Calculated properties

We ran r2SCAN molecular dynamics on one impact of a neutral 50 eV Ar atom on bare Si0.5Ge0.5(100), with buckled dimers (p(2×2)) (incident along the normal, aimed at a point 0.1 Å from the middle of the widest gap between the top atoms, on a line that passes 0.51 Å from Ge 2.9 Å below the top and 1.52 Å from Ge 4.3 Å below the top, slab at 0 K) (remark: not checked against measurements; the slab is thin for this impact; one trajectory, not a mean) and found that its kinetic energy E<sub>k</sub> of Ar after scattering from the surface is 9.37 eV, its Ar energy retention on reflection is 18.7 %, its Ar reflection angle (from the surface normal) is 17 ° and its deflection angle of the reflected Ar from its incoming direction is 163 °. We ran r2SCAN molecular dynamics on one impact of a neutral 50 eV Ar atom on clean (111)-oriented copper surface (incident at 75° from the normal, on a line that passes 1.76 Å from Cu at the top and 1.16 Å from Cu at the top, slab at 0 K) (remark: one trajectory, not a mean) and found that its kinetic energy E<sub>k</sub> of Ar after scattering from the surface is 48.18 eV, its Ar energy retention on reflection is 96.4 %, its Ar reflection angle (from the surface normal) is 76 ° and its deflection angle of the reflected Ar from its incoming direction is 29 °. When one impact of a neutral 50 eV Ar atom on clean (100)-oriented aluminum surface (incident along the normal, aimed at a point 0.1 Å from the highest Al atom, on a line that passes 0.10 Å from Al at the top and 1.90 Å from Al 2.1 Å below the top, slab at 0 K) is calculated with r2SCAN molecular dynamics (remark: the slab is thin for this impact; one trajectory, not a mean), the kinetic energy E<sub>k</sub> of Ar after scattering from the surface is 2.46 eV, the Ar energy retention on reflection is 4.9 %, the Ar reflection angle (from the surface normal) is 2 ° and the deflection angle of the reflected Ar from its incoming direction is 178 °. When one impact of a neutral 25 eV Ar atom on fluorinated monoclinic HfO<sub>2</sub>(-111) at a coverage of 18.3 F nm⁻² (incident at 75° from the normal, on a line that passes 0.66 Å from F 1.8 Å above the top and 1.29 Å from F 1.0 Å above the top, slab at 0 K) is calculated with r2SCAN molecular dynamics (remark: not checked against measurements; one trajectory, not a mean), the kinetic energy E<sub>k</sub> of Ar after scattering from the surface is 15.25 eV, the Ar energy retention on reflection is 61.0 %, the Ar reflection angle (from the surface normal) is 70 ° and the deflection angle of the reflected Ar from its incoming direction is 35 °.